SevenNet-l3i5 (machine-learned potential) run on Zn5SSe3Te (Imm2) finished: bulk modulus = 57 GPa
DFT (PBE) run on AlB2-type VB2, C at the B position, site fraction 1/16 finished: density of states within about 0.4 eV of the Fermi level = 0.428 states/eV per atom
Stillinger-Weber (force field) run on ordered Cd0.25Hg0.25Zn0.5Se0.75S0.25 (Pm, #6) finished: shear modulus (Hill average) = 28.16 GPa, Young's modulus (Hill average) = 73.92 GPa, highest zone-centre vibration of the computed cell = 411.0 cm⁻¹, energy of mixing from CdHgZn2S4 and CdHgZn2Se4 in the Pm structure = 9.112 meV/atom
HSE03 run on Al3In2GaSe6, 2D form (remark: doubtful) finished: ionization potential = 6.24 eV
RPBE+D3 run on Al3Ag (111) (Pm-3m, #221), 4.7 Å thick film finished: work function = 4.14 eV
HSE06@PBE run on BeZnO2 (110) (I-42d, #122), 9.0 Å thick film finished: electron affinity = 3.24 eV
DFT (PBEsol) run on La5YO9 (R3, #146), neutral O vacancy (site 5 of 5), supercell size: 30 atoms, reference: pure elements finished: formation energy = 6.59 eV
HSE06 hybrid DFT run on Si2GeO6 (C222, #21) finished: calculated band gap = 6.40 eV